a free-standing (-111) film of 6 cation layers cut from monoclinic (P21/c) HfO2, with 2 H2O taken up on each face per 44 Å² cell | one-shot HSE06 on r2SCAN+rVV10 orbitals and geometries (remark: not checked against measurements; sensitive to the arrangement of H) | IP − IP_bare (each from the bulk valence band edge and averaged over both faces) -0.78 eV
a free-standing (100) film of 6 cation layers cut from antipolar orthorhombic (Pbca) Hf0.5Zr0.5O2, indexed on a 10.0 × 5.2 × 5.1 Å cell, Hf and Zr in alternate planes, with 1 × (O replaced by NH) on each face per 27 Å² cell | HSE06 on r2SCAN+rVV10 geometries (remark: not checked against measurements; the bare film is only metastable; sensitive to the arrangement of H) | IP − IP_bare (each from the bulk valence band edge and averaged over both faces) -0.85 eV